Calculated properties

Formula, Case, Theory, Remark, Result
amorphous InGaZnO_x (In/Ga/Zn molar ratio 5/1/3), "O atom (bonded to 1 Ga and 3 Zn; 2.84 Å from the defect) at an O vacancy (charge +2; the missing O was bonded to 2 In and 2 Zn; nearest metals In at 2.1 Å, Zn at 2.4 Å, In at 2.5 Å, Zn at 2.7 Å and Zn at 2.9 Å)", LAK on r²SCAN geometries, such values missed their lab check; a learned potential made the glass; includes a lasting rearrangement of the glass, NQCC C_Q for ¹⁷O -1.19 MHz
amorphous In-Zn-O with In:Zn = 1:2, "O atom (bonded to 1 In and 3 Zn; 2.91 Å from the defect) at an O vacancy holding one H (charge +1; as H on metal; the missing O was bonded to 4 Zn; nearest metals Zn at 1.8 Å, Zn at 1.8 Å, Zn at 2.0 Å, Zn at 2.4 Å and Zn at 3.1 Å)", r2SCAN, such values missed their lab check; a learned potential made the glass, NQCC C_Q for ¹⁷O -2.64 MHz; η_Q 0.58
amorphous Ga-Zn-O with Ga:Zn = 5:1, "O atom (bonded to 3 Ga; 2.52 Å from the defect) at an O vacancy holding one H (charge -1; as H on metal; the missing O was bonded to 3 Ga; nearest metals Ga at 1.9 Å, Ga at 2.0 Å, Ga at 2.5 Å, Ga at 2.9 Å and Zn at 3.0 Å)", HSE06 on r²SCAN geometries, such values missed their lab check; a learned potential made the glass; metals trap two of the electrons; includes a lasting rearrangement of the glass, NQCC C_Q for ¹⁷O 5.90 MHz
amorphous Ga-Zn-O with Ga:Zn = 1:2, "O atom (bonded to 1 Ga and 2 Zn at 1.84 to 1.98 Å), melt-quench model no. 6, without defects", r²SCAN with semicore states, such values missed their lab check; a learned potential made the glass, NQCC C_Q for ¹⁷O 4.32 MHz
amorphous In-Ga-Zn oxide (In:Ga:Zn = 1:2:1), "O atom (bonded to 1 In, 1 Ga and 2 Zn at 1.97 to 2.22 Å), defect-free, quenched sample 8", LAK on r²SCAN geometries, such values missed their lab check; a learned potential made the glass, NQCC C_Q for ¹⁷O 2.29 MHz
amorphous InGaZnO_x (In/Ga/Zn molar ratio 1/4/1), "O atom (bonded to 3 Ga; 3.78 Å from the defect) at an O vacancy holding two H (charge 0; as two H on metals; the missing O was bonded to 3 Ga and 1 Zn; nearest metals Ga at 1.7 Å, Ga at 2.0 Å, Ga at 2.4 Å, Zn at 2.7 Å and Ga at 3.5 Å)", LAK on r²SCAN geometries, such values missed their lab check; a learned potential made the glass, NQCC C_Q for ¹⁷O 5.77 MHz
amorphous In-Ga-Zn oxide (In:Ga:Zn = 3:2:1), "O atom (bonded to 2 In and 2 Ga at 1.91 to 2.28 Å), defect-free, quenched sample 3", r²SCAN with semicore states, "such values missed their lab check; a learned potential made the glass; the sign means little, as η is near 1", NQCC C_Q for ¹⁷O 2.50 MHz
amorphous In-Zn-O with In:Zn = 1:3, "O atom (bonded to 1 In and 3 Zn; 2.85 Å from the defect) at an O vacancy (charge +2; the missing O was bonded to 1 In and 2 Zn; nearest metals Zn at 2.2 Å, In at 2.2 Å, Zn at 2.2 Å, Zn at 2.5 Å and Zn at 2.8 Å)", r2SCAN, such values missed their lab check; a learned potential made the glass, NQCC C_Q for ¹⁷O -1.85 MHz; η_Q 0.79
amorphous In-Ga-O with In:Ga = 1:5, "O atom (bonded to 3 Ga; 3.82 Å from the defect) at interstitial H (charge -1; as a hydroxyl; nearest metals Ga at 2.5 Å, Ga at 2.5 Å, Ga at 2.6 Å, Ga at 2.6 Å and Ga at 2.9 Å)", LAK on r²SCAN geometries, "such values missed their lab check; a learned potential made the glass; metals trap two of the electrons, and in HSE06 such forms are almost never as stable as charge +1; includes a lasting rearrangement of the glass", NQCC C_Q for ¹⁷O 4.04 MHz
amorphous InGaZnO_x (In/Ga/Zn molar ratio 2/3/1), "O atom (bonded to 3 In and 1 Zn; 2.60 Å from the defect) at an O vacancy (charge +2; the missing O was bonded to 1 In, 2 Ga and 1 Zn; nearest metals In at 2.0 Å, Ga at 2.0 Å, Zn at 2.2 Å, Ga at 2.4 Å and Ga at 3.4 Å)", LAK on r²SCAN geometries, such values missed their lab check; a learned potential made the glass; includes a lasting rearrangement of the glass, NQCC C_Q for ¹⁷O 3.15 MHz
amorphous In-Zn-O with In:Zn = 5:1, "O atom (bonded to 4 In; 2.94 Å from the defect) at interstitial H (charge -1; as H on metal; nearest metals In at 1.8 Å, In at 1.9 Å, In at 2.1 Å, Zn at 3.1 Å and In at 3.4 Å)", LAK on r²SCAN geometries, "such values missed their lab check; a learned potential made the glass; the structure isn't a minimum in HSE06; usually not the lowest form at this charge; the sign means little, as η is near 1", NQCC C_Q for ¹⁷O 2.47 MHz
amorphous Ga-Zn-O with Ga:Zn = 2:1, "O atom (bonded to 1 Ga and 2 Zn; 3.90 Å from the defect) at an O vacancy holding one H (charge -1; as H on metal; the missing O was bonded to 2 Ga and 2 Zn; nearest metals Ga at 1.8 Å, Zn at 2.1 Å, Zn at 2.1 Å, Ga at 2.4 Å and Ga at 3.3 Å)", r2SCAN, such values missed their lab check; a learned potential made the glass; metals trap two of the electrons; includes a lasting rearrangement of the glass, NQCC C_Q for ¹⁷O -4.44 MHz; η_Q 0.79
amorphous InGaZnO_x (In/Ga/Zn molar ratio 1/1/2), "O atom (bonded to 2 In and 2 Zn at 1.90 to 2.24 Å), melt-quench model no. 8, without defects", LAK on r²SCAN geometries, such values missed their lab check; a learned potential made the glass, NQCC C_Q for ¹⁷O 2.32 MHz
amorphous InGaZnO_x (In/Ga/Zn molar ratio 5/1/6), "O atom (bonded to 2 In and 1 Zn; to 2 In and 2 Zn without the defect; 1.68 Å from the defect) at interstitial H (charge +1; as a hydroxyl; nearest metals Zn at 2.4 Å, In at 2.5 Å, In at 2.6 Å, In at 2.7 Å and In at 3.0 Å)", HSE06 on r²SCAN geometries, such values missed their lab check; a learned potential made the glass; the structure isn't a minimum in HSE06, NQCC C_Q for ¹⁷O 2.64 MHz
amorphous In-Ga-O with In:Ga = 3:1, "O atom (bonded to 3 In and 1 Ga; 3.91 Å from the defect) at interstitial H (charge -1; as H on metal; nearest metals In at 1.9 Å, In at 1.9 Å, In at 2.4 Å, In at 3.1 Å and In at 3.2 Å)", r2SCAN, such values missed their lab check; a learned potential made the glass; usually not the lowest form at this charge, NQCC C_Q for ¹⁷O 2.00 MHz; η_Q 0.47
amorphous In-Zn-O with In:Zn = 1:1, "O atom (bonded to 1 In and 3 Zn at 1.92 to 2.22 Å), melt-quench model no. 7, without defects", r²SCAN with semicore states, such values missed their lab check; a learned potential made the glass, NQCC C_Q for ¹⁷O -3.46 MHz
amorphous In-Ga-Zn oxide (In:Ga:Zn = 1:1:4), "O atom (bonded to 1 Ga and 2 Zn; 3.08 Å from the defect) at an O vacancy (charge 0; the missing O was bonded to 4 Zn; nearest metals Zn at 1.6 Å, Zn at 1.7 Å, Zn at 1.8 Å, Zn at 1.8 Å and Ga at 3.5 Å)", r2SCAN, such values missed their lab check; a learned potential made the glass, NQCC C_Q for ¹⁷O 5.55 MHz; η_Q 0.42
amorphous In-Zn-O with In:Zn = 1:5, "O atom (bonded to 2 In and 2 Zn; 3.89 Å from the defect) at interstitial H (charge -1; as a hydroxyl; nearest metals Zn at 2.4 Å, Zn at 2.4 Å, In at 2.6 Å, Zn at 2.7 Å and In at 2.9 Å)", r2SCAN, "such values missed their lab check; a learned potential made the glass; it may ionize in a larger cell; metals trap two of the electrons, and in HSE06 such forms are almost never as stable as charge +1", NQCC C_Q for ¹⁷O 4.79 MHz; η_Q 0.54
amorphous Ga-Zn-O with Ga:Zn = 1:5, "O atom (bonded to 1 Ga and 3 Zn; 2.90 Å from the defect) at an O vacancy (charge +2; the missing O was bonded to 2 Ga and 1 Zn; nearest metals Ga at 1.9 Å, Zn at 2.2 Å, Zn at 3.3 Å, Zn at 3.5 Å and Zn at 3.5 Å)", HSE06 on r²SCAN geometries, such values missed their lab check; a learned potential made the glass; includes a lasting rearrangement of the glass, NQCC C_Q for ¹⁷O 4.20 MHz
amorphous Ga-Zn oxide (Ga:Zn = 1:1), "O atom (of a hydroxyl; neighbours Zn at 1.89 Å (which has 2 O), Zn at 1.97 Å (4 O); H at 0.984 Å; 0.98 Å from the defect) at interstitial H (charge -1; as a hydroxyl; nearest metals Zn at 2.3 Å, Zn at 2.4 Å, Ga at 2.6 Å, Zn at 2.9 Å and Ga at 2.9 Å)", r2SCAN, such values missed their lab check; a learned potential made the glass; metals trap two of the electrons; includes a lasting rearrangement of the glass, NQCC C_Q for ¹⁷O -4.65 MHz; η_Q 0.28
amorphous InGaZnO_x (In/Ga/Zn molar ratio 3/1/2), "O atom (bonded to 1 In, 1 Ga and 1 Zn; 3.91 Å from the defect) at interstitial H (charge -1; as a hydroxyl; nearest metals Ga at 2.3 Å, Zn at 2.6 Å, In at 2.7 Å, Ga at 2.8 Å and In at 2.8 Å)", HSE06 on r²SCAN geometries, "such values missed their lab check; a learned potential made the glass; it may ionize in a larger cell; metals trap two of the electrons, and in HSE06 such forms are almost never as stable as charge +1", NQCC C_Q for ¹⁷O -3.65 MHz
amorphous In-Ga-O with In:Ga = 1:1, "O atom (bonded to 1 In and 2 Ga; 3.23 Å from the defect) at interstitial H (charge -1; as H on metal; nearest metals In at 1.8 Å, In at 2.1 Å, In at 3.1 Å, Ga at 3.3 Å and Ga at 3.3 Å)", LAK on r²SCAN geometries, such values missed their lab check; a learned potential made the glass; usually not the lowest form at this charge; includes a lasting rearrangement of the glass, NQCC C_Q for ¹⁷O 4.75 MHz
low-density amorphous InGaZnO₄ (5.24 g/cm³), "O atom (bonded to 1 In, 1 Ga and 2 Zn; 2.95 Å from the defect) at an O vacancy (charge +2; the missing O was bonded to 1 In, 1 Ga and 1 Zn; nearest metals Ga at 2.4 Å, In at 2.5 Å, Zn at 2.6 Å, Ga at 2.8 Å and Zn at 3.3 Å)", HSE06 on r²SCAN geometries, such values missed their lab check; a learned potential made the glass, NQCC C_Q for ¹⁷O 3.27 MHz
Ga₂O₃ with an amorphous structure, "O atom (bonded to 4 Ga; 2.59 Å from the defect) at an O vacancy holding two H (charge +2; as one H on metal and a hydroxyl; the missing O was bonded to 3 Ga; nearest metals Ga at 1.7 Å, Ga at 2.1 Å, Ga at 2.9 Å, Ga at 3.3 Å and Ga at 3.4 Å)", HSE06 on r²SCAN geometries, such values missed their lab check; a learned potential made the glass, NQCC C_Q for ¹⁷O 2.83 MHz
amorphous InGaZnO_x (In/Ga/Zn molar ratio 1/3/6), "O atom (bonded to 4 Zn; 2.83 Å from the defect) at interstitial H (charge -1; as H on metal; nearest metals In at 1.8 Å, Zn at 1.9 Å, Zn at 2.5 Å, Zn at 3.0 Å and Zn at 3.0 Å)", r2SCAN, such values missed their lab check; a learned potential made the glass; usually not the lowest form at this charge, NQCC C_Q for ¹⁷O -1.43 MHz; η_Q 0.42
amorphous InGaZnO_x (In/Ga/Zn molar ratio 4/1/1), "O atom (bonded to 1 In, 1 Ga and 1 Zn at 1.83 to 2.09 Å), melt-quench model no. 7, without defects", LAK on r²SCAN geometries, such values missed their lab check; a learned potential made the glass, NQCC C_Q for ¹⁷O 4.33 MHz
amorphous In-Ga-Zn oxide (In:Ga:Zn = 2:1:2), "O atom (bonded to 1 In, 1 Ga and 1 Zn; 3.22 Å from the defect) at an O vacancy (charge +2; the missing O was bonded to 3 In; nearest metals In at 2.3 Å, In at 2.4 Å, In at 2.5 Å, Zn at 3.2 Å and In at 3.4 Å)", HSE06 on r²SCAN geometries, such values missed their lab check; a learned potential made the glass; includes a lasting rearrangement of the glass, NQCC C_Q for ¹⁷O 5.39 MHz
amorphous InGaZnO_x (In/Ga/Zn molar ratio 3/1/1), "O atom (bonded to 2 In and 1 Ga at 1.80 to 2.09 Å), melt-quench model no. 5, without defects", r²SCAN with semicore states, such values missed their lab check; a learned potential made the glass, NQCC C_Q for ¹⁷O 4.46 MHz
amorphous In-Zn-O with In:Zn = 2:1, "O atom (bonded to 3 In and 1 Zn; 3.09 Å from the defect) at an O vacancy (charge +2; the missing O was bonded to 3 In; nearest metals In at 1.9 Å, In at 2.2 Å, In at 2.5 Å, In at 3.0 Å and In at 3.2 Å)", LAK on r²SCAN geometries, "such values missed their lab check; a learned potential made the glass; the sign means little, as η is near 1", NQCC C_Q for ¹⁷O 2.96 MHz
amorphous In-Ga-O with In:Ga = 1:2, "O atom (bonded to 2 In and 2 Ga; 3.35 Å from the defect) at an O vacancy (charge +2; the missing O was bonded to 1 In and 2 Ga; nearest metals Ga at 2.1 Å, In at 2.1 Å, Ga at 2.2 Å, Ga at 2.6 Å and Ga at 3.4 Å)", r2SCAN, such values missed their lab check; a learned potential made the glass, NQCC C_Q for ¹⁷O -3.69 MHz; η_Q 0.68
In₂O₃ with an amorphous structure, "O atom (bonded to 4 In; 3.93 Å from the defect) at interstitial H (charge +1; as a hydroxyl; nearest metals In at 2.5 Å, In at 2.6 Å, In at 2.7 Å, In at 2.8 Å and In at 2.9 Å)", LAK on r²SCAN geometries, such values missed their lab check; a learned potential made the glass, NQCC C_Q for ¹⁷O -2.72 MHz